We ran HISS on H at an interstitial site next to a C vacancy in 4H-carborundum (space group P6$_3$mc, #186) (on the quasi-cubic site of C, net spin 1 μB at charge +2 and 0 μB at charge +1, in a metastable form at charge +2) (remark: one charge is never the lowest (negative U); one vibration describes it poorly; such values missed their lab check) and found that its mean number of phonons emitted (Huang–Rhys factor) on relaxing in charge state +2 from the charge +1 geometry is 28, its ħω_eff, charge state q = +2, along the +2/+1 configuration coordinate is 33 meV, its mean number of phonons emitted (Huang–Rhys factor) on relaxing in charge state +1 from the charge +2 geometry is 15, its ħω_eff, charge state q = +1, along the +2/+1 configuration coordinate is 49 meV and its spectral width of the emission at T = 0 K (e⁻ capture, initial q = +2) is 0.30 eV. When outward hopping of atomic O at the Cu(111) facet (the most weakly bound atom of an adsorbed layer of 5.9 O atoms/nm² (3 per cell), with the others left on the surface, from its most stable site 2.15 to 4.3 Å deep to that up to 2.15 Å deep) is calculated with BEEF-vdW + harmonic transition-state theory on rescaled rev-vdW-DF2 geometries and vibrations (remark: not checked against measurements; metastable, as a structure with another adatom moved lies lower; a lower minimum on the inner side makes the barrier from there higher; the saddle leads to a state with another adatom moved), the common logarithm of the first-order rate constant (s⁻¹) at 200 °C is 9.4, the common logarithm of the first-order rate constant (s⁻¹) at 300 °C is 10.0 and the common logarithm of the first-order rate constant (s⁻¹) at 400 °C is 10.4. When H$_2$ on the Rh(211) surface at a hexafluoroacetylacetonate precoverage of 2.2 nm⁻² (1.78 nm² cell, hfac: hexafluoroacetylacetonate) is calculated with rev-vdW-DF2 (remark: this method missed its lab check on clean surfaces; it may split as it lands; the search may have missed a lower arrangement of the layer; the clean surface's cell may differ in width), the change in adsorbate binding energy from the clean surface (positive = weakened, negative = strengthened) is 0.26 eV. When missing O atom with 2 F atoms added, near the boundary of monoclinic HfO$_2$(001) on amorphous SiO$_2$ (6.2 Å into the amorphous SiO2 from interface 1) is calculated with HISS (remark: one site in one model; shallow levels aren't counted), the stable charge across the gap of monoclinic HfO2 is 0.00 e. When perovskite SrTiO3 with 4 Ba for Sr in 8 formula units (one quasi-random cell, (111) film at 0% biaxial strain, space group Cc, pseudocubic axes a ≤ b ≤ c, single domain at 0 K and fixed strain) is calculated with r2SCAN+rVV10 with PBEsol's Born charges and ε∞ (remark: this method missed its lab check; for one orientation of the dopants; seems to include a switch that may be irreversible; the cell is polar, so this may be a frozen ferroelectric's response; omits the quantum motion that keeps real SrTiO3 non-polar), the cross-plane relative permittivity ε$_r$ from the D–E chord between ±1 MV/cm is 393, the field-induced polarization perpendicular to the film at 1 MV/cm, for the stiffer field polarity is 24.24 μC/cm² and the capacitive energy density at 1 MV/cm (E ⊥ film plane, stiffer bias direction) is 3.48 J/cm³. When Ge diffusing interstitially in NbSi$_2$ (niobium disilicide) (space group P6$_2$22, #180) is calculated with PBEsol on r2SCAN geometries (remark: not checked against measurements), the energy barrier for migration parallel to [001] is 0.79 eV, the migration barrier in all three dimensions is 1.10 eV, the solution energy at the highest saddle point, relative to bulk Ge is 4.40 eV, the energy of the true interstitial relative to the lowest-energy configuration, in which it occupies a host site is 0.42 eV and the interstitial migration energy E$_m$ along a path that never takes a substitutional site is 1.56 eV. When the elementary step CH$_2$CH$_2$I* + * → CH$_2$CHI* + H* on Pt(111) is calculated with harmonic transition-state theory on RPBE//rev-vdW-DF2, the log10(k$_f$/s⁻¹) at 200 °C is 2.1, the log10(k$_f$/s⁻¹) at 300 °C is 4.0, the log10(k$_f$/s⁻¹) at 400 °C is 5.3 and the common logarithm of the rate constant of the back reaction in s⁻¹ per site, at 300 °C and unit coverages is 2.5. We ran r2SCAN+rVV10 + transition-state theory with a kT/h prefactor on an intact Ge–O bond near the interface between GeO$_2$ and Ge(001) (1.4 Å into the amorphous GeO2 from interface 1, total charge 0, reaction: Ge-O + H2 → Ge-H + H-O) (remark: one path at one site in one model; may include a change elsewhere in the stack; not checked against measurements) and found that its order of magnitude, log10(k/s⁻¹), of the forward rate with zero-point vibrational energy correction at 125 °C is -6.5, its order of magnitude, log10(k/s⁻¹), of the forward rate with zero-point vibrational energy correction at 400 °C is 1.7, its log10 k_−1 (k_−1 in s⁻¹, reverse step, ZPE-corrected) at 125 °C is -6.3 and its log10 k_−1 (k_−1 in s⁻¹, reverse step, ZPE-corrected) at 400 °C is 1.8.